Calculated properties

bare TiN(100), reaction [CH3S]* + MoCl5 → Cl* + [CH3S]MoCl4 at a full inhibitor layer of methanethiol (bound by MeSH → CH3S* + ½ H2; 6.2 per nm²), 1.78 nm² cell, gas at 10 Pa | transition-state theory on r²SCAN+rVV10 (remark: not checked against measurements; from a constrained structure, not a true saddle; its electronic state is in doubt; other bonds change too; the adsorbed precursor is ionized, so this holds only at about one per cell; with estimated vibrations) | log10 of the net rate per site in s⁻¹ at 250 °C, ignoring competing reactions: 1.7 | log10 of the net rate per site in s⁻¹ at 400 °C, ignoring competing reactions: 1.8 | log10 of the net rate per site in s⁻¹ at 550 °C, ignoring competing reactions: 1.2
low-density non-crystalline InGaZnO₄ (mass density 5.53 g/cm³), O atom (bonded to 1 In, 1 Ga and 1 Zn; to 2 In, 1 Ga and 1 Zn without the defect; 1.72 Å from the defect) at an O vacancy (charge +2; the missing O was bonded to 2 Ga and 1 Zn; nearest metals Ga at 1.8 Å, Zn at 2.0 Å, Ga at 2.1 Å, Ga at 3.3 Å and Ga at 3.7 Å) | HSE06 on r²SCAN geometries (remark: such values missed their lab check; a learned potential made the glass) | electric quadrupole coupling constant C_Q of the O-17 nucleus: 5.60 MHz
ZrCl₄ on clean GaAs(110), molecular adsorption, coverage 0.74 nm⁻² | RPBE-D3//r²SCAN+rVV10 (remark: the same calculation in r2SCAN+rVV10 missed its lab check) | binding energy to the surface (negative if bound): -0.87 eV
amorphous SiO2 with 4.1 OH per nm², bis(cyclopentadienyl)ruthenium adsorbed on a full inhibitor layer of trimethoxy(propyl)silane (bound by Si(nPr)(OMe)3 + H* → SiC5H13O2* + CH4O; 2.8 per nm²), 1.45 nm² cell, gas at 10 Pa | transition-state theory on ωB97M-V//r²SCAN+rVV10 (remark: not checked against measurements; one patch of a glass that a learned potential made; the slab has a lower form; with estimated vibrations) | log10 of the equilibrium fractional coverage by the intact molecule at 250 °C, ignoring reactions: -7.7
hydroxylated monoclinic HfO2(-111), with 2.3 terminal OH and 2.3 bridging OH per nm², Zn atom (bonded to 2 C, and to 2 O of the surface) of intact adsorbed ZnEt2, coverage 0.76 per nm² | PBEsol ΔSCF on r²SCAN+rVV10 geometries (remark: its lab check passed, but had no case like this; its calibration, in a metal, may not carry over) | Zn 2p3/2 XPS binding energy referred to the vacuum level of the surface before adsorption and calibrated to a single measured peak: 1026.10 eV
triclinic ordered Hf₀.₅Zr₀.₅O₂ (P1̄), O-site Si, ordered alloy, Wyckoff position 2i with 1 Hf, 2 Zr and 1 O neighbors at an average distance of 2.20 Å, chemical potentials of the pure elements | HSE06 (remark: an unsure finite-size correction; not checked against measurements) | formation energy E_f of the defect with charge +6 for a Fermi level at the top of the valence band: -10.76 eV
the gas-phase dissociative electron attachment e⁻ + ScCl2(NCO) → ScCl(NCO)⁻ + Cl | r²SCAN-D4//ωB97X-D3(BJ) (remark: not checked against measurements) | 0 K thermochemical limit for the reaction: 3.84 eV
H-Si(110) surface with each top Si atom singly terminated, etch step (*Si)(*SiH)2SiF + F2(g) → (*SiH)2SiF2 + *SiF (F2 breaking the Si-Si back bond), periodic slab with a lateral area of 1.25 nm² | RPBE//r²SCAN+rVV10 (remark: not checked against measurements) | energy of reaction (infinitely separated reactants to product): -6.75 eV
gaseous InH(NMe3), name: hydrido(trimethylamine)indium | ωB97M-V//ωB97X-D3(BJ) | proportion of In 5p character in the vertically ionised molecular orbital: 36 % | proportion of In 5s character in the vertically ionised molecular orbital: 30 % | proportion of H 1s character in the vertically ionised molecular orbital: 26 % | proportion of the orbital vacated on vertical ionisation lying outside the occupied shells of the free atoms: 4 % | r.m.s. radius of the orbital that loses an electron on vertical ionisation: 2.0 angstrom
Si₂H₆(ads) on Cl-precovered Rh(111) with an Cl areal density of 6.0 × 10^14 cm⁻², simulation cell of 1.01 nm² in the surface plane | rev-vdW-DF2 (remark: it may split as it lands) | Si–H bond distance in the adsorbate: 1.49 angstrom | Si–Si bond length in the adsorbate: 2.34 angstrom
wurtzite GaN (0001) slab model (space group P63mc, 6 cation layers, no substrate), 3 H⁺ on the negative surface balanced by as many NH₂⁻ on the positive surface, adsorbed in a 35 Å² (2×2) cell | PBEsol on r²SCAN+rVV10 geometries (remark: not checked against measurements) | specific surface energy (mean of both faces, relative to the crystal and free NH3 at 0 K): 0.40 J/m² | E − E(bulk P63mc wurtzite + free NH₃) at 0 K: 73.7 meV per cation | reaction energy ΔE per +/− charge pair deposited on the surfaces of the adsorbate-free slab, with NH₃ as reactant (negative if downhill): -3.919 eV
W(110) (clean surface), reaction MoCp2H2 → C10H11Mo* + H* (by C-H scission; MoCp2H2 = bis(cyclopentadienyl)dihydridomolybdenum) at a full inhibitor layer of butanethiol (bound by BuSH → C4H9* + S* + ½ H2; 2.7 per nm²), lateral cell area: 1.48 nm² | rev-vdW-DF2//r²SCAN+rVV10 (remark: not checked against measurements; the inhibitors move aside, over an unknown barrier) | ΔE_r for forming the adsorbed products from the non-interacting reactants: -1.65 eV
Hf₀.₅Zr₀.₅O₂ in the antipolar Pbca structure with a cation-site Ce doping level of 6.25%, zero stress, one Hf₁₅Zr₁₅Ce₂O₆₄ special quasirandom structure (SQS) | LDA (remark: not checked against measurements) | energy above the polar orthorhombic phase (Pca2_1): -11.7 meV per formula unit
alpha-quartz GeO₂ (P3₁21), O-site B | r2SCAN | QTAIM charge of the B atom with the defect in the +3 charge state: 2.42 e | QTAIM charge of the B atom with the defect in the +1 charge state: 2.41 e | QTAIM charge of the B atom with the defect in the -1 charge state: 0.87 e
gaseous GaC10H22N, the monomer of Ga2(tBu)4(C2H4N)2 (C2H4N has SMILES [CH-]=NC), from the crystal with space group P21/c, 2 formula units per primitive cell | rev-vdW-DF2 | molecular dipole moment: 1.14 D
Al_Zn at the 180° (101̄0) domain wall in wurtzite ZnO, IDB*-type inversion domain wall (zigzag), defect in the +1 charge state, areal defect density 1/101 Å⁻², flat-wall migration | r²SCAN on r²SCAN+rVV10 geometries (remark: not checked against measurements) | domain-wall motion barrier without the defect, for the same wall area: 1.477 eV
gas-phase reaction MoO2Br2 + Si(OH)(CH3)(OSiH3)2 → MoO2(OSi(CH3)(OSiH3)2)Br + HBr, second reactant: a molecular model of a silanol beside a methyl; surface modeled: a low-k organosilicate | ωB97X-D3(BJ) | newly formed Mo–O bond distance in product 1: 1.85 angstrom | Mayer's bond order for the new molybdenum-oxygen bond in the first-listed product: 0.92 | Hirshfeld charge of Mo in the first product: 0.92 e | d(H–Br) of the new bond in the second product: 1.42 angstrom | H–Br Mayer bond order in the second product (new bond): 0.99
CH₂CHCHCH adsorbate on the aluminum-terminated (001) face of θ-CuAl₂ | rev-vdW-DF2 (remark: this method missed its lab check) | energy of formation from CH₄(g) and H₂(g): 3.53 eV
CH2CHCHC adsorbed on Si-terminated ZrSi2(021) (axes c < a < b) | RPBE//rev-vdW-DF2 (remark: the same calculation in rev-vdW-DF2 missed its lab check) | energy of formation from CH₄(g) and H₂(g): 5.01 eV
hydroxylated wurtzite ZnO(0001) with 5.6 bridging OH/nm², reaction O-H* + In(NMe2)3 → O-In(NMe2)2* + HNMe2 (first ligand exchange), 1.08 nm² slab cell | r²SCAN+rVV10 (remark: this method missed its lab check on barriers; the polar slab has an unscreened field) | ΔE‡ (from the adsorbed state): 0.59 eV | apparent barrier referenced to separated reactants: -2.65 eV | reverse reaction barrier relative to the adsorbed product state: 0.41 eV | overall energy barrier including desorption (largest rise from any state to a later one): 0.83 eV
Mo(110) (clean surface), bis(ethylcyclopentadienyl)ruthenium adsorbed on a full inhibitor layer of 3-hexyne (bound by hexyne → C6H9* + ½ H2; 3.3 per nm²), cell footprint 1.54 nm², gas pressure set to 10 Pa | transition-state theory on optB88-vdW//r²SCAN+rVV10 (remark: not checked against measurements; with estimated vibrations) | log10 of the equilibrium fractional coverage by the intact molecule at 250 °C, ignoring reactions: -5.7
polar o-Hf₀.₅Zr₀.₅O₂ with 3.12% of the cations replaced by Mg and 1.56% of the O sites left vacant as compensation, epitaxially strained to the (001) plane of the polar phase at -2% biaxial strain, in its own lowest-energy orientation, single Zr₁₆Hf₁₅MgO₆₃ SQS | LDA (remark: not checked against measurements) | relative energy with respect to the ferroelectric Pca2_1 film: -25.5 meV per formula unit
O dangling bond (backed by one Si) with added H near the interface of SiO2 on Si(001), distance from interface 1 into the amorphous SiO₂: 4.0 Å | r2SCAN (remark: one site in one model; a lower structure may be missing; the same calculation in HSE06 missed its lab check) | binding energy (positive if bound) relative to interstitial H 2.3 Å into the amorphous SiO2 (Fermi level at the VBM of Si): 3.24 eV | binding energy (positive if bound) relative to interstitial H 2.3 Å into the amorphous SiO2 (Fermi level at mid-gap of Si): 3.10 eV
2H-MoTe2 (P63/mmc) with Ta on 3.12% of the Mo sites (4.1×10²⁰ cm⁻³), bulk layered crystal, periodic array of neutral dopants, at the undoped r2SCAN+rVV10 lattice, no spin-orbit coupling | TASK on r²SCAN+rVV10 geometries (remark: the same calculation in HSE06 missed its lab check) | computed doping-induced band gap change between the host-like band edges: -0.025 eV